Simulation summary

Q: What does r²SCAN give for a (010) slab of Ti₄CoAl₃ (Cm) (t_film = 6.0 Å)?
A: The E_surf is 1.88 J/m2.

Q: What does N12 give for a (001) slab of Ta₆W₅Ru (Immm) (t_film = 13.6 Å) (remark: doubtful: it includes the strain energy of another functional's geometry)?
A: The E_surf is 3.36 J/m2.

Q: What does HSE give for a (100) slab of La₃GeN (P4/mbm) (t_film = 7.0 Å) (remark: doubtful: it includes the strain energy of another functional's geometry)?
A: The E_surf is 0.71 J/m2.

Q: What does HSE12s give for a (001) slab of Li₄SeO₅ (C2/c) (t_film = 11.6 Å) (remark: doubtful: it includes the strain energy of another functional's geometry)?
A: The E_surf is 0.63 J/m2.

Task: estimate the PET-OMat-S (machine-learned potential) result for a (110) slab of LaCoPdP₂ (P4/nmm) (t_film = 4.1 Å).
Answer: E_surf 1.02 J/m2

Task: estimate the r²SCAN result for a (001) slab of AuCu₃In (Imma) (t_film = 6.4 Å).
Answer: E_surf 1.24 J/m2

Task: estimate the HSE result for a (112̄0) slab of Th₂N₂S (P3̄m1) (t_film = 4.0 Å).
Answer: E_surf 1.17 J/m2

Q: What does MACE-MPA-0 (machine-learned potential) give for a (110) slab of TiAg₂Al (P4/mmm) (t_film = 8.4 Å)?
A: The E_surf is 1.15 J/m2.

Task: estimate the r²SCAN result for a (100) slab of lead metastannate (PbSnO₃) (C2/m) (t_film = 12.6 Å).
Answer: E_surf 0.39 J/m2

Task: estimate the vdW-DF2 result for the (001) surface of TiMoSi (Pnma) (16.1 Å film) (remark: doubtful: it includes the strain energy of another functional's geometry).
Answer: E_surf 2.05 J/m2

Task: estimate the r²SCAN result for the (100) surface of NbGeAs (P4/nmm) (7.1 Å film).
Answer: E_surf 1.64 J/m2

Task: estimate the vdW-DF-cx result for a (100) slab of TiPt₄ (Imma) (t_film = 7.9 Å) (remark: doubtful: it includes the strain energy of another functional's geometry).
Answer: E_surf 2.71 J/m2

Q: What does GGA-PBEsol give for the (110) surface of NbCr (Pm-3m) (8.7 Å film)?
A: The E_surf is 2.80 J/m2.

Q: What does r²SCAN give for a (001) slab of ordered Zr₀.₈Ti₀.₂C (I4/mmm) (t_film = 11.5 Å)?
A: The E_surf is 1.70 J/m2.

Task: estimate the HSE result for a (010) slab of K₂PdF₃Br (Amm2) (t_film = 19.8 Å).
Answer: E_surf 0.34 J/m2

Q: What does SevenNet-0 (machine-learned potential) give for a (112̄0) slab of BeZn₃S₂Se₂ (R3m) (t_film = 9.5 Å)?
A: The E_surf is 0.38 J/m2.